DFT (PBE) gives D03 V3Al a ρ_calc of 5.29 g/cc, a formation energy ΔE_cp relative to the most competing phases of 12 meV per atom, a crystal binding energy relative to isolated atoms of 5.02 eV per atom and an electronic DOS g(E_F) of 0.08 per eV per atom. r2SCAN+U predicts that SrMo2O4 (space group P21/m) has a ρ_calc of 5.64 g/cc and a formation energy ΔE_cp relative to the most competing phases of 29 meV per atom.